According to DFT (PBEsol), CaSiF6 in Fm-3m has an average high-frequency dielectric constant of 1.849, a static refractive index n(0) averaged over directions of 1.360 and a birefringence (n_e − n_o) of 0.000.
At the AM05 level, CdHOBr in P63mc (+1.5% biaxial strain in the (0001) plane) shows an average high-frequency dielectric constant of 4.207, a static refractive index n(0) averaged over directions of 2.051 and a birefringence (n_e − n_o) of -0.094.